Computed values

DFT-r2SCAN gives CeBS3 in Pna21 an energy offset ΔE to the next same-spin valence band of 0.00 eV and an energy separation between the spin-up and spin-down valence-band maxima of 1.07 eV.

r²SCAN+U gives K4NiPd3O8 in C2/m, monoclinic an energy offset ΔE to the next same-spin valence band of 0.15 eV.

DFT-r2SCAN gives LiMnOsO6 in C2 an energy offset ΔE to the next same-spin valence band of 0.95 eV.

r²SCAN+U predicts that PbFe(SeO4)2 in C2/m, monoclinic has an energy offset ΔE to the next same-spin valence band of 1.25 eV.

r²SCAN+U gives KMnCr2O8 in P-1, triclinic an energy offset ΔE to the next same-spin valence band of 0.75 eV.

r²SCAN+U predicts that Sr3Mn2TaO9 in P-3m1 has an energy offset ΔE to the next same-spin valence band of 1.02 eV.

r²SCAN+rVV10 gives Gd4OsBr4 in C2/c, monoclinic an energy offset ΔE to the next same-spin valence band of 0.41 eV.

r²SCAN+U predicts that KBeCrO3 in P2_1/m, monoclinic has an energy offset ΔE to the next same-spin valence band of 0.01 eV.

DFT-r2SCAN gives CuMg5O6 in C2/m an energy offset ΔE to the next same-spin valence band of 0.51 eV.

r²SCAN+rVV10 gives Cs2FeTiS4 in Fddd, orthorhombic an energy offset ΔE to the next same-spin valence band of 0.50 eV.

r²SCAN+rVV10 gives Zn2MnTe3 in P3m1, trigonal an energy offset ΔE to the next same-spin valence band of 0.13 eV.

r²SCAN+U+rVV10 gives MnSb2H4F16 in P-1 an energy offset ΔE to the next same-spin valence band of 0.14 eV and an energy separation between the spin-up and spin-down valence-band maxima of 2.35 eV.

DFT-r2SCAN predicts that AgCrS2 in R-3m has an energy offset ΔE to the next same-spin valence band of 0.00 eV.

r²SCAN+U gives NaCr(SO4)2 in C2/m, monoclinic an energy offset ΔE to the next same-spin valence band of 0.04 eV.

DFT-r2SCAN gives Sm3FeAlS7 in P6_3, hexagonal an energy offset ΔE to the next same-spin valence band of 0.80 eV.

r²SCAN+U gives RbCe(CO3)2 in C2/c an energy offset ΔE to the next same-spin valence band of 0.00 eV and an energy separation between the spin-up and spin-down valence-band maxima of 2.11 eV.

r²SCAN+U gives Fe2CrTi3(PO4)6 in P1, triclinic an energy offset ΔE to the next same-spin valence band of 1.32 eV and an energy separation between the spin-up and spin-down valence-band maxima of 2.55 eV.

r²SCAN+U predicts that Cs2AgCeCl6 in Fm-3m has an energy offset ΔE to the next same-spin valence band of 1.03 eV and an energy separation between the spin-up and spin-down valence-band maxima of 1.00 eV.

DFT-r2SCAN predicts that Sr2RhSnO6 in P2_1/c, monoclinic has an energy offset ΔE to the next same-spin valence band of 0.00 eV.

DFT-r2SCAN gives Sm2Fe2O3Se2 in I4/mmm, tetragonal an energy offset ΔE to the next same-spin valence band of 0.20 eV.

DFT-r2SCAN gives Zn4MnS5 in P3m1, trigonal an energy offset ΔE to the next same-spin valence band of 0.10 eV.

r²SCAN+U predicts that CrV2O6 in P-1, triclinic has an energy offset ΔE to the next same-spin valence band of 0.03 eV.

r²SCAN+U gives SrCa3V4O12 in Pm an energy offset ΔE to the next same-spin valence band of 0.01 eV.

r²SCAN+rVV10 gives KCaPuCl6 in P-31c, trigonal an energy offset ΔE to the next same-spin valence band of 0.00 eV and an energy separation between the spin-up and spin-down valence-band maxima of 2.57 eV.

DFT-r2SCAN gives Na2Ba6Cr2Ru2O17 in P63/mmc an energy offset ΔE to the next same-spin valence band of 0.00 eV.

r²SCAN+rVV10 predicts that Cs2CdNp2Se6 in C2/m has an energy offset ΔE to the next same-spin valence band of 0.04 eV.

DFT-r2SCAN gives Rb3EuF6 in R-3m an energy offset ΔE to the next same-spin valence band of 0.00 eV and an energy separation between the spin-up and spin-down valence-band maxima of 2.04 eV.

r²SCAN+U predicts that Li4FeSiO6 in C2, monoclinic has an energy offset ΔE to the next same-spin valence band of 0.53 eV.

r²SCAN+rVV10 gives Pu2Cl8F in P-1, triclinic an energy offset ΔE to the next same-spin valence band of 0.00 eV.

DFT-r2SCAN predicts that Tutton salt Tl2Cu(SO4)2·6H2O has an energy offset ΔE to the next same-spin valence band of 0.00 eV and an energy separation between the spin-up and spin-down valence-band maxima of 0.62 eV.

DFT-r2SCAN predicts that Ca2ThPuN4 in P2/m, monoclinic has an energy offset ΔE to the next same-spin valence band of 0.13 eV.

r²SCAN+U+rVV10 gives CsPb2CrBr8 in P-1, triclinic an energy offset ΔE to the next same-spin valence band of 0.03 eV.